Calculated properties

pristine tungsten (100) surface, one impact of a neutral 15 eV He atom, normal impact, in-plane distance from the aim point 1.19 Å for outermost-layer W and 1.11 Å for W at depth 1.5 Å, sample at 0 K, depths referenced to the topmost host atom, negative outward / r2SCAN molecular dynamics (remark: one trajectory, not a mean) / gain in potential energy (at 45.8 fs) 0.57 eV / gain in potential energy (at 91 fs) 0.95 eV